Simulation summary

formula; theory; Pt-Cl bond length to the leaving ligand in the reactant [Å]; total Wiberg-Mayer bond index to the leaving ligand; relaxed force constant of the bond that breaks [N/m]; Q_Bader(L), L = leaving ligand, reactant geometry [e]; bond snapping energy (electronic, unrelaxed fragments) [kJ mol⁻¹]
gas-phase reaction PtCl2(PMe3)2 → PtCl(PMe3)2 + Cl; PBE0-D3(BJ); 2.309; 0.49; 201; -0.54; 419